- orthorhombic AgAuCuTe4V (space group P222): HSE06 calculated band-gap energy 1.09 eV
- Zn4STe3 (space group Cm): r2SCAN+SOC calculated band-gap energy 1.05 eV
- MgHg4STe4 (space group I-4m2), +1.5% biaxial strain in the (001) plane: B3PW91 calculated band-gap energy 0.59 eV
- rhombohedral InRhTe2 (space group R-3m): AM05 calculated band-gap energy 0.00 eV
- trigonal Al2CuPt3Y2 (space group P3m1): HSE06 calculated band-gap energy 0.00 eV
- orthorhombic GeO5Sc2 (space group Cmc2_1): HSE06 calculated band-gap energy 5.33 eV
- Mg7ZnSi4 (space group P-43m): HSE06 calculated band-gap energy 0.00 eV
- monoclinic AlRh2Si2 (space group C2/m): BLYP calculated band-gap energy 0.00 eV